{"compound": "Pd4BiAs3(100) surface", "space_group": "Imm2", "system": "9.7 Å thick film", "method": "rev-vdW-DF2", "density of electronic states g(E) within roughly 0.2 eV on either side of the Fermi level [states/eV per atom]": 0.377}
{"compound": "TiMo3Se6Te2", "space_group": "Imm2", "system": "P at the Se position (P_Se) (next to 3 Mo), 1/12 substitution", "method": "r²SCAN+D3(BJ)", "substitutional energy [eV]": 1.19}